Boltzmann equation in r2SCAN run on dipotassium magnesium dicarbonate (R-3m) finished: isotropic average of the lattice thermal conductivity at 300 K at the r2SCAN level = 2.29 W/mK, r2SCAN Boltzmann-transport lattice thermal conductivity anisotropy (highest/lowest direction) at 300 K = 1.96, 300 K lattice thermal conductivity (LTC) in the lowest-κ direction from r2SCAN Boltzmann transport calculations = 1.40 W/mK, r2SCAN BTE mode-averaged phonon linewidth normalized by frequency at 300 K = 3.8 %